At the HSE06 on r²SCAN geometries level, an O atom (bonded to 1 In, 1 Ga and 1 Zn; 2.77 Å from the defect) at an O vacancy holding one H (charge +1; as H on metal; the missing O was bonded to 2 Ga and 1 Zn; nearest metals Ga at 1.7 Å, Zn at 1.8 Å, Ga at 2.1 Å, Zn at 3.6 Å and In at 3.6 Å) in amorphous InGaZnO4 (cooled at 3 K/ps) (remark: such values missed their lab check; a learned potential made the glass; includes a lasting rearrangement of the glass) shows a C_Q(¹⁷O) of 3.58 MHz.

At the HSE06 on r²SCAN geometries level, an O atom (bonded to 2 In and 1 Ga at 1.87 to 2.15 Å) in a-InGaZnO (In:Ga:Zn = 2:2:1) (sample 8, generated by quenching, no defect introduced) (remark: such values missed their lab check; a learned potential made the glass) shows a C_Q(¹⁷O) of 5.19 MHz.